Computed values

Calculations on a surface Si atom (bonded to 3 Co and Si, and to Cl and Mo of the adsorbate; 0.1 Å above the adsorbate-free surface's top heavy atom) beside reacted MoCl5 (split into Cl3Mo (on Co and Si), Cl (on Co and Si) and Cl (on Si)) on clean Si-Co-Si trilayer-terminated CoSi2(111) (surface concentration Γ = 0.91 nm⁻²) with r2SCAN+rVV10 (remark: other products may be lower) yield a minimum bond distance r_min(Si–Co) of 2.22 angstrom, a longest Si-Co bond distance of 2.40 angstrom, a bonded Si–Si distance of 2.59 angstrom, a substrate–adsorbate bond distance d(Si–Cl) of 2.19 angstrom and a substrate–adsorbate bond distance d(Si–Mo) of 2.48 angstrom.